DFT results

W5Si3 (space group C2/c, No. 15) / BEEF-vdW / density of states within about 0.4 eV of the Fermi level: 0.597 states/eV per atom
hexagonal Laves phase TaV2, neutral v_{Ta}, 36-atom host supercell / HSE06 hybrid DFT / density of states within about 0.4 eV of the Fermi level: 0.771 states/eV per atom
Zr2AgAl (space group P4/mmm, No. 123), Zn_{Al}, on 1 of 8 sublattice sites / HSE06 hybrid DFT / density of states within about 0.4 eV of the Fermi level: 0.639 states/eV per atom
Au9CuIn2 (space group P4/mmm), Co substituting for Au (site 4 of 4), 1 in 18 / r2SCAN meta-GGA / density of states within about 0.4 eV of the Fermi level: 0.314 states/eV per atom / spin polarisation near the Fermi level: -4.98 % / largest spin moment on one atom: 1.951 μB
Nb2Mo3 (space group R-3m, No. 166), neutral B_{i}, 35-atom host supercell / DFT (PBEsol) / density of states within about 0.4 eV of the Fermi level: 0.565 states/eV per atom
WTiMo2S8 (space group Imm2, No. 44), neutral W_{Mo}, 24-atom host supercell / r2SCAN+D3(BJ) / density of states within about 0.4 eV of the Fermi level: 0.251 states/eV per atom
TaRhAl2 (space group P4/mmm, No. 123) / DFT-LDA / density of states within about 0.4 eV of the Fermi level: 0.342 states/eV per atom
Sc3MnS4 (space group Pm-3m) / DFT (PBEsol) / density of states within about 0.4 eV of the Fermi level: 0.471 states/eV per atom / spin polarisation near the Fermi level: -31.72 % / shear modulus (Hill average): 54.88 GPa / Young's modulus (Hill average): 139.7 GPa / highest zone-centre vibration of the computed cell: 340.5 cm⁻¹ / largest spin moment on one atom: 3.917 μB
Zr2PdGa (space group P4/mmm, No. 123), Al_{Ga}, dopant: Al, 25% / AM05 / density of states within about 0.4 eV of the Fermi level: 0.747 states/eV per atom
SnGe7 (space group R3, No. 146), As_{Ge} (site 1 of 3), on 1 of 28 sublattice sites / DFT (PBEsol) / density of states within about 0.4 eV of the Fermi level: 0.282 states/eV per atom
Ti3MoAl2 (space group P-3m1), neutral Mo-on-Al antisite, 54-atom cell / r2SCAN+SOC / density of states within about 0.4 eV of the Fermi level: 0.526 states/eV per atom
TaSi4C5 (space group P3m1) / r2SCAN meta-GGA / density of states within about 0.4 eV of the Fermi level: 0.181 states/eV per atom
HfTiSe3Te (space group P3m1, No. 156), Sb_{Te}, on 1 of 4 sublattice sites / HSE06+D3(BJ) / density of states within about 0.4 eV of the Fermi level: 0.258 states/eV per atom
Ge4Si5C3 (space group P3m1, No. 156), Bi_{Ge} (site 1 of 4), on 1 of 12 sublattice sites / r2SCAN+SOC / density of states within about 0.4 eV of the Fermi level: 0.112 states/eV per atom
V2CrMn (space group P4/mmm, No. 123) / DFT-LDA / density of states within about 0.4 eV of the Fermi level: 0.655 states/eV per atom
L12 PtCu3, Na_{Pt}, on 1 of 8 sublattice sites / r2SCAN meta-GGA / density of states within about 0.4 eV of the Fermi level: 0.360 states/eV per atom
CaIrNiP2 (space group I-4m2), As substituting for P, 1 in 10 / r2SCAN meta-GGA / density of states within about 0.4 eV of the Fermi level: 0.508 states/eV per atom
TaWS3Se, N substituting for S (site 1 of 3) in a sheet, 1 in 18 / r2SCAN meta-GGA / density of states within about 0.4 eV of the Fermi level: 0.427 states/eV per atom
B2 RuSi, Rh_{Si}, on 1 of 16 sublattice sites / MS-PBEl / density of states within about 0.4 eV of the Fermi level: 0.208 states/eV per atom
Ge4SiC (space group I-4m2, No. 119), Al_{Ge} (next to 2 C and 2 Ge), on 1 of 20 sublattice sites / DFT (PBEsol) / density of states within about 0.4 eV of the Fermi level: 0.150 states/eV per atom
Pt4Cu5Ge (space group P-1), neutral Pt vacancy (next to 7 Cu, 2 Ge and 3 Pt), 30-atom cell / HISS / density of states within about 0.4 eV of the Fermi level: 0.218 states/eV per atom
ZrTiZnGa (space group I-4m2, No. 119) / r2SCAN meta-GGA / density of states within about 0.4 eV of the Fermi level: 0.719 states/eV per atom
Sc2AsSb (space group P63/mmc, No. 194), Te_{Sb}, on 1 of 8 sublattice sites / BEEF-vdW (remark: doubtful) / density of states within about 0.4 eV of the Fermi level: 0.339 states/eV per atom
SrMg4Ge3 (space group P4/mmm), neutral Ge vacancy (5-fold site), 32-atom cell / DFT (PBEsol) (remark: doubtful: the average over energy may be far from the value at the Fermi level itself, and can even change the other way) / density of states within about 0.4 eV of the Fermi level: 0.226 states/eV per atom